{"compound": "InSbS", "space_group": "Cm", "system": "sheet, 1 layer", "method": "HSE12", "calculated smallest direct gap [eV]": 2.261, "hole mass (harmonic mean over directions) [m_e]": 0.777}
{"compound": "Sc2Y3", "system": "film with its surfaces parallel to the (001) planes, ~8 Å slab cut parallel to {11-21} of the hexagonal parent structure, with La occupying the outermost Sc sites", "method": "HSE06 hybrid DFT", "calculated band gap [eV]": 0.0}
{"compound": "ZnAuPdSc", "space_group": "F-43m", "method": "v2-sregTM", "density of states within about 0.4 eV of the Fermi level [states/eV per atom]": 0.486}
{"compound": "benitoite-type BaSi4O9", "system": "point defect Zn_{Si} (6-fold site), 1-in-8 replacement", "method": "r2SCAN meta-GGA", "lattice constant a [Å]": 6.569, "lattice constant c [Å]": 9.691, "mean distance from the doped site to its 6 nearest neighbours [Å]": 1.992, "change in volume per atom [%]": 5.201}
{"compound": "Fe5CoNi4", "space_group": "P4/mmm", "method": "DFT-LDA", "density of states within about 0.4 eV of the Fermi level [states/eV per atom]": 1.197, "spin polarisation near the Fermi level [%]": -4.55, "largest spin moment on one atom [μB]": 2.409}
{"compound": "Al3Fe4Si", "space_group": "P4/mmm", "system": "point defect Ge_{Al} (14-fold site), 1-in-12 replacement", "method": "MACE-MPA-0 (machine-learned potential)", "substitution energy [eV]": 0.5}
{"compound": "IrNaK2Cl6", "space_group": "I4/m", "method": "r2SCAN meta-GGA", "lattice constant a [Å]": 6.977, "lattice constant c [Å]": 10.29}
{"compound": "Cd2SnO4", "space_group": "Pbam", "system": "Zr substituting for Cd, 1 in 8", "method": "SevenNet-l3i5+D3(BJ) (machine-learned potential)", "substitution energy [eV]": -3.6}